Q: What does DFT-PBE give for pseudobrookite MgTi$_{2}$O$_{5}$ (-1% isotropic strain within the (100) plane) (remark: doubtful)?
A: The electron effective mass is 1.75 mₑ.

Q: What does PET-OMat-S (machine-learned potential) give for InAl$_{4}$P$_{5}$ (R3m)?
A: The volume per atom is 21.9 Å³ per atom.

Task: estimate the SevenNet-l3i5 (machine-learned potential) result for Ti$_{3}$V$_{3}$Al$_{2}$C$_{4}$ (P3m1).
Answer: E$_{form}$ -0.69 eV atom⁻¹

Task: estimate the DFT (r2SCAN) result for MnFe$_{2}$Pd$_{3}$Ni$_{6}$ (Pmm2).
Answer: density of electronic states g(E) within roughly 0.4 eV on either side of the Fermi level 0.557 states/eV per atom, near-E$_{F}$ spin polarization -46.32 % and highest spin magnetic moment among all atomic sites 3.809 μ_B